Computed values

At the r2SCAN level, MgB50C2 in No. 16 shows an enthalpy of formation of -0.05 eV per atom. According to r2SCAN, YReFe2B2 (yttrium rhenium iron boride) in No. 166 has an enthalpy of formation of -0.25 eV per atom. At the r2SCAN+rVV10 level, MgGe2Se5 in No. 5 shows an enthalpy of formation of -0.57 eV per atom. According to r2SCAN, Ru3Au5 in Pmmn has an enthalpy of formation of 0.03 eV per atom.